Simulation summary

amorphous Hf58Al21Sc13Ta8 oxide was studied in r2SCAN with HSE06's shift (remark: a learned potential made the glass), where its calculated Tauc gap equals 5.184 eV and its refractive index at a wavelength of 633 nm equals 2.051.
melt-quenched amorphous Ge₃₆Si₂₇Te₃₇ (at.%) was studied in r2SCAN+rVV10 (remark: a learned potential made the glass; this method failed its lab check; its conductivities tend to be low), where its vibrational thermal conductivity at 100 K in the Allen–Feldman model equals 0.159 W/(m K), its vibrational thermal conductivity at 150 K in the Allen–Feldman model equals 0.171 W/(m K), its vibrational thermal conductivity at 200 K in the Allen–Feldman model equals 0.177 W/(m K), its vibrational thermal conductivity at 250 K in the Allen–Feldman model equals 0.179 W/(m K), its vibrational thermal conductivity at 400 K in the Allen–Feldman model equals 0.183 W/(m K) and its vibrational thermal conductivity at 500 K in the Allen–Feldman model equals 0.183 W/(m K).
Within r2SCAN+rVV10, amorphous Ta54Al29Ti17 oxide (remark: a learned potential made the glass) is found to have a cv (harmonic, 100 K) of 0.147 J/g·K, a cv (harmonic, 150 K) of 0.225 J/g·K, a cv (harmonic, 200 K) of 0.288 J/g·K, a cv (harmonic, 250 K) of 0.337 J/g·K, a cv (harmonic, 300 K) of 0.375 J/g·K and a cv (harmonic, 400 K) of 0.425 J/g·K.
Within r2SCAN+rVV10, amorphous As28In12Se60 (remark: a learned potential made the glass) is found to have a mean Z*_As of 1.96 e, a mean Z*_In of 3.13 e and a mean Z*_Se of -1.54 e.
Within r2SCAN+rVV10, melt-quenched amorphous TiO₂–HfO₂–Y₂O₃ (68.4 mol% TiO₂, 26.3 mol% HfO₂, 5.3 mol% Y₂O₃) (remark: a learned potential made the glass) is found to have a mass density (ρ) of 5.55 g/cm³.
Within r2SCAN+rVV10, melt-quenched amorphous H₄₅Si₅₅ (mass density 2.042 g cm⁻³) (remark: a learned potential made the glass) is found to have an electronic contribution to the dielectric constant of 9.95 and a static dielectric constant ε0 of 12.3.
amorphous Si63Y37 oxynitride with 32% N was studied in r2SCAN+rVV10 (remark: a learned potential made the glass; this method failed its lab check; its conductivities tend to be low), where its diffuson thermal conductivity (Allen-Feldman) at 300 K equals 0.799 W/(m K) and its coefficient of thermal diffusivity at 300 K equals 0.381 mm²/s.
Within r2SCAN+rVV10, melt-quenched amorphous Ge₃₇As₃₀S₃₃ (at.%) (remark: a learned potential made the glass; this method failed its lab check; its conductivities tend to be low) is found to have a diffuson thermal conductivity (Allen-Feldman) at 300 K of 0.230 W/(m K) and a coefficient of thermal diffusivity at 300 K of 0.145 mm²/s.